Task: estimate the r2SCAN meta-GGA result for nickel oxide (NiO) (space group R3m).
Answer: calculated bandgap energy 0.0 eV
In experiments on NiO (Fm-3m), the band gap is 3.6 eV (direct).

Task: estimate the HSE06 hybrid DFT result for Ni4Au2CuAgPb8 (space group C2/m) (under 1 GPa).
Answer: calculated bandgap energy 0.0 eV

Task: estimate the HSE06 hybrid DFT result for SrPbZn2Cl8 (space group I-4).
Answer: calculated bandgap energy 5.5 eV

Task: estimate the HSE06+D3(BJ) result for C4H9PO4S (space group Pc).
Answer: calculated bandgap energy 5.3 eV